Computed values

[r²SCAN] Cl at the (20-21)[1-210] symmetric tilt grain boundary in hcp Ru, substituting on the most compressed Ru site, one solute atom per 0.72 nm² (remark: this method missed its lab check): segregation energy from a substitutional site in bulk Ru (negative if bound) = -0.30 eV